compound, symmetry, case, theory, remark, surface energy [J m-2]
Sc3CoAl3Sn2(10-10), "P-62m, hexagonal", 18.0 Å film, MACE-MPA-0 (machine-learned potential), -, 1.01
YScAu2Ge2, P3m1, "(11-20) surface, 6.5 Å film", PET-MAD-S 1.6 (machine-learned potential), -, 1.37
Zr2RhAu6(010), "C2/m, monoclinic", 5.8 Å film, PET-OMAD-S (machine-learned potential), -, 1.71
PdSnS, P213, "(001) surface, 9.2 Å film", DFT (r2SCAN), -, 0.70
ordered PbS0.2Te0.8(11-20), "R-3m, rhombohedral", 6.7 Å film, PET-OMat-S (machine-learned potential), -, 0.41
PbAl2TiO6(001), "C2/c, monoclinic", 5.5 Å film, DFT (PBEsol), -, 0.81
BaCaPt2Ga2(11-20), "P-3m1, trigonal", 8.8 Å film, DFT (PBEsol), -, 0.85
Ta8Pd, I4/mmm, "(100) surface, 4.8 Å film", hybrid DFT (HSE06), doubtful: it includes the strain energy of another functional's geometry, 3.20
Zr4IrGa(100), "I422, tetragonal", 9.9 Å film, DFT (r2SCAN), -, 2.05
Mg2TiAu3(110), "P4/mmm, tetragonal", 6.7 Å film, DFT (PBEsol), -, 1.17
HoAu2Si2(100), "I4/mmm, tetragonal", 8.5 Å film, DFT (PBEsol), -, 1.26
SrPtCuAl5(010), "Imm2, orthorhombic", 18.2 Å film, hybrid DFT (HSE06), doubtful: it includes the strain energy of another functional's geometry, 1.29
CoMoAs2, P63/mmc, "(10-10) surface, 8.9 Å film", hybrid DFT (HSE06), doubtful: it includes the strain energy of another functional's geometry, 1.85
PbSnO3(110), "C2/m, monoclinic", 12.7 Å film, DFT (r2SCAN), -, 0.67
Mn3P(001), "Cmcm, orthorhombic", 8.6 Å film, hybrid DFT (HSE06), not the ground state; doubtful: it includes the strain energy of another functional's geometry, 0.44
Sr4IrAu(101), "P4/mmm, tetragonal", 4.2 Å film, DFT (PBEsol), -, 0.47
anti-rutile Ti2N(101), -, 7.7 Å film, hybrid DFT (HSE06), doubtful: it includes the strain energy of another functional's geometry, 2.78
Sc6NiZn5(010), "Cmmm, orthorhombic", 13.9 Å film, hybrid DFT (HSE06), doubtful: it includes the strain energy of another functional's geometry, 1.43
Ca3Mg4(0001), "P6_3/m, hexagonal", 10.9 Å film, hybrid DFT (HSE06), doubtful: it includes the strain energy of another functional's geometry, 0.54
Sc3Rh2Pt(110), "P4/mmm, tetragonal", 9.1 Å film, AM05, doubtful: it includes the strain energy of another functional's geometry, 1.69
Nb5Cr4Fe(101), "P4/mmm, tetragonal", 6.0 Å film, hybrid DFT (HSE06), doubtful: it includes the strain energy of another functional's geometry, 2.02
K2AgAuTe2(11-20), "P-6m2, hexagonal", 4.7 Å film, hybrid DFT (HSE06), doubtful: it includes the strain energy of another functional's geometry, 0.26
Y3RuAu2(101), "P4/mmm, tetragonal", 9.9 Å film, vdW-DF2, doubtful: it includes the strain energy of another functional's geometry, 1.13
ThPt2B2C(100), "I4/mmm, tetragonal", 5.7 Å film, PET-MAD-S 1.6 (machine-learned potential), -, 2.08
RhNiP(100), "P4/nmm, tetragonal", 8.7 Å film, r2SCAN+rVV10, -, 2.22
Nb2Mo3(0001), "R-3m, rhombohedral", 9.2 Å film, DFT (r2SCAN), -, 3.43
Hf3ZrIn3(0001), "P6_3/m, hexagonal", 10.0 Å film, MACE-MPA-0 (machine-learned potential), -, 1.09
Zr2ZnN, Cmcm, "(001) surface, 6.6 Å film", hybrid DFT (HSE06), doubtful: it includes the strain energy of another functional's geometry, 1.68
IrSnSe(100), "P2_1/c, monoclinic", 11.8 Å film, PET-MAD-S 1.6 (machine-learned potential), -, 1.04
ordered Zr0.5Ti0.5Sb(100), "P2_1, monoclinic", 11.0 Å film, PET-OMat-S (machine-learned potential), -, 1.07
Sc4PtAu2Zn(11-20), "R-3m, rhombohedral", 4.7 Å film, hybrid DFT (HSE06), doubtful: it includes the strain energy of another functional's geometry, 1.25
BaSrZn2Sn2(11-20), "P-3m1, trigonal", 4.6 Å film, optB88-vdW, doubtful: it includes the strain energy of another functional's geometry, 0.74